Computed values

## strontium manganese trioxide (SrMnO3) [#140], neutral vacancy on the manganese sublattice, 40 atoms per supercell, pure elements as reference
DFT-PBEsol results
remark: doubtful
formation energy: 7.43 eV

## CdBeSeS [#25], neutral copper interstitial, 32 atoms per supercell, pure elements as reference
DFT-PBEsol results
formation energy: 2.65 eV

## NiBrI [#160], neutral vacancy on the nickel sublattice, 24 atoms per supercell, pure elements as reference
DFT (LDA) results
remark: doubtful: it includes the strain energy of another functional's geometry
formation energy: 0.28 eV

## CaAu5 [F-43m], neutral Ca vacancy, 24-atom cell, Ca-rich
DFT-PBEsol results
formation energy: 3.52 eV

## CdPb4STe4 [#8], neutral tellurium antisite on the lead site (site 2 of 4), 30 atoms per supercell, pure elements as reference
DFT-PBEsol results
formation energy: 1.67 eV

## ordered BiSbSe0.5S0.5Te2, neutral vacancy on the tellurium sublattice (site 4 of 4) in a sheet, 20 atoms per supercell, pure elements as reference
AM05 results
remark: doubtful: it includes the strain energy of another functional's geometry
formation energy: 1.34 eV

## ordered Mg0.5Zn0.5O [#8], neutral vacancy on the magnesium sublattice (site 2 of 3), 36 atoms per supercell, pure elements as reference
DFT-PBE results
formation energy: 8.10 eV

## ordered W0.5Mo0.5N [#156], neutral vacancy on the molybdenum sublattice (site 2 of 2), 32 atoms per supercell, pure elements as reference
PET-OMAD-S (machine-learned potential) results
formation energy: -0.20 eV

## PbGe [F-43m], neutral Pb vacancy, 32-atom cell, Pb-rich
MACE-MPA-0 (machine-learned potential) results
formation energy: 0.01 eV

## GeC [Imm2], neutral H interstitial, 30-atom cell, Ge-rich
DFT-PBEsol results
remark: doubtful: it includes the strain energy of another functional's geometry
formation energy: -0.20 eV

## Ga2AsSb [R3m], neutral As-on-Sb antisite (site 1 of 2), 32-atom cell, from the pure elements
PET-OMAD-S (machine-learned potential) results
formation energy: -0.40 eV

## trihafnium tetranitride (Hf3N4) [#227], neutral hydrogen interstitial, supercell size: 28 atoms, chemical potential limit: N-rich
r2SCAN+rVV10 results
remark: doubtful: it includes the strain energy of another functional's geometry
formation energy: 1.19 eV

## GeSi8C3 [#156], neutral vacancy on the silicon sublattice (site 6 of 8), 36 atoms per supercell, pure elements as reference
PBE+D3 results
remark: doubtful: it includes the strain energy of another functional's geometry
formation energy: -1.86 eV

## Co3LiO6 [#12], neutral vacancy on the cobalt sublattice (site 1 of 2), 30 atoms per supercell, pure elements as reference
DFT-PBEsol results
remark: doubtful
formation energy: 4.12 eV

## Al2GaScO6 [#146], neutral vacancy on the oxygen sublattice (site 1 of 2), 40 atoms per supercell, pure elements as reference
DFT-r2SCAN results
formation energy: 6.87 eV

## ordered HfSTe0.5Se0.5 [#156], neutral vacancy on the sulfur sublattice (site 2 of 4), 36 atoms per supercell, pure elements as reference
optB88-vdW results
remark: doubtful: it includes the strain energy of another functional's geometry
formation energy: 4.70 eV

## L12 Ir3V, neutral oxygen interstitial, supercell size: 32 atoms, chemical potential limit: V-rich
DFT-PBEsol results
formation energy: 1.70 eV

## ordered LiGaSi0.5Ge0.5 [#115], neutral vacancy on the silicon sublattice, 24 atoms per supercell, pure elements as reference
MACE-MPA-0 (machine-learned potential) results
formation energy: 0.97 eV

## Al2InP3 [#156], neutral native phosphorus interstitial, 24 atoms per supercell, pure elements as reference
DFT-PBE results
formation energy: 2.95 eV

## magnesium metavanadate (MgV2O6) [#12], neutral vacancy on the oxygen sublattice (3-fold site), 27 atoms per supercell, pure elements as reference
DFT-PBE results
formation energy: 4.30 eV

## Ti3MoAl8 [Imm2], neutral Ti vacancy (site 1 of 3), 24-atom cell, from the pure elements
DFT-r2SCAN results
remark: doubtful: it includes the strain energy of another functional's geometry
formation energy: 2.09 eV

## rock-salt tin monotelluride [#225], neutral lithium interstitial, supercell size: 32 atoms, chemical potential limit: Sn-rich
PET-MAD-S 1.6 (machine-learned potential) results
formation energy: -0.85 eV

## rhombohedral bismuth iron oxide, neutral vacancy on the bismuth sublattice, 30 atoms per supercell, pure elements as reference
DFT-PBE results
formation energy: 3.58 eV

## TiMg2GeO6 [#146], neutral magnesium antisite on the titanium site, 40 atoms per supercell, pure elements as reference
MACE-MPA-0 (machine-learned potential) results
formation energy: 5.41 eV

## Ni6CoMn [#123], neutral nickel antisite on the manganese site, 32 atoms per supercell, pure elements as reference
DFT-r2SCAN results
remark: doubtful: it includes the strain energy of another functional's geometry
formation energy: 1.03 eV

## ordered In0.4Ga0.6Sb [#5], neutral vacancy on the indium sublattice, 30 atoms per supercell, pure elements as reference
DFT-r2SCAN results
formation energy: 2.73 eV

## InAlO3 [#155], neutral aluminum antisite on the indium site, 40 atoms per supercell, pure elements as reference
MACE-MPA-0+D3(BJ) (machine-learned potential) results
formation energy: -3.33 eV

## ordered In0.25Ga0.25Al0.5N [#6], neutral aluminum antisite on the indium site, 32 atoms per supercell, pure elements as reference
DFT-PBE results
formation energy: -3.52 eV

## Mo2WTaS8 [#25], neutral sulfur antisite on the molybdenum site (site 2 of 2), 24 atoms per supercell, pure elements as reference
PET-MAD-S 1.6 (machine-learned potential) results
remark: doubtful: it includes the strain energy of another functional's geometry
formation energy: 6.03 eV

## ordered AgGa0.5Al0.5S2 [#82], neutral vacancy on the sulfur sublattice, 32 atoms per supercell, pure elements as reference
SevenNet-l3i5+D3(BJ) (machine-learned potential) results
formation energy: 2.68 eV

## A15 SnZr3, neutral vacancy on the zirconium sublattice, supercell size: 32 atoms, chemical potential limit: Zr-rich
DFT-PBEsol results
formation energy: 1.79 eV

## TiSi5C6 [#156], neutral silicon antisite on the carbon site (site 3 of 6), 48 atoms per supercell, pure elements as reference
DFT-r2SCAN results
remark: doubtful: it includes the strain energy of another functional's geometry
formation energy: 2.31 eV